Within r²SCAN+rVV10, the (11-20) surface of CoPtGe4 (space group R-3m) (4.1 Å film) is found to have an electron work function of 4.59 eV.

Within PBEsol, a (001)-oriented surface of BaZnSn2 (space group Cmcm) (9.5 Å film) is found to have an electron work function of 3.62 eV.

Within HSE06, the (0001) surface of Ti6Sn2O (space group P-3m1) (18.9 Å film) is found to have an electron work function of 4.31 eV.

A (0001)-oriented slab of CoPd (about 8 Å thick ({111} on the underlying cubic axes), with Pt for the outermost Pd) was studied in r²SCAN, where its electron work function equals 5.29 eV.